Computed values

compound & system & functional & remark & result \\
\hline
(101) face of alpha-cristobalite SiO2 carrying 4.9 hydroxyls per square nanometre as single silanols & C atom (in C4H12NO3Si; bonded to 3 H and Si) of the adsorbed product of the step O-SiMe2(NMe2)* + O3 → O-SiMe(NMe2)(CH2-OOOH)* (earlier: SiMe2(NMe2)2 binds at O-H and loses NMe2 as HNMe2), coverage 0.61 per nm² & r2SCAN ΔSCF on r2SCAN+rVV10 geometries & its lab check passed, but had no case like this; the product may have lower forms & core-level C 1s binding energy (from the vacuum level of the adsorbate-free surface, calibrated to one measured line) 290.13 eV \\
the Nb vacancy on Al-terminated D022 Al3Nb(110) & ideal cut, lowest-energy termination & r²SCAN & not checked against measurements; a lower path may exist; may include the magnetism of the slab's underside; uses lower magnetic states in which it wasn't relaxed; an unusually large prefactor, for which the harmonic approximation is untested & Vineyard attempt frequency (across [-110]) 2300 THz \\
a-Si3N4 with an areal density of 4.3 per nm² for NH2 and 4.3 per nm² for NH & reaction N-[C2H6ClSi]* + HfCl4 → N-HfCl3* + [C2H6ClSi]Cl at a full inhibitor layer of dichlorodimethylsilane (bound by SiMe2Cl2 + H* → SiC2H6Cl* + HCl; 2.6 per nm²), less one molecule per cell,, 1.16 nm² cell & rev-vdW-DF2//r2SCAN+rVV10 & not checked against measurements; an unconfirmed saddle; its edge-sharing tetrahedra may be unusually reactive; one patch of a glass that a learned potential made; the slab has a lower form & transition-state energy (relative to the separated reactants) 1.94 eV; activation barrier (from the adsorbed state) 3.33 eV \\
gas-phase reaction [LuI3]2 → 2 LuI3 & - & a collision-limit estimate on PBE0-D3(BJ) & not checked against measurements & log10 of an upper bound on the high-pressure rate constant in s⁻¹ (200 °C) -3.5; log10 of an upper bound on the high-pressure rate constant in s⁻¹ (300 °C) 0.5; log10 of an upper bound on the high-pressure rate constant in s⁻¹ (400 °C) 3.3 \\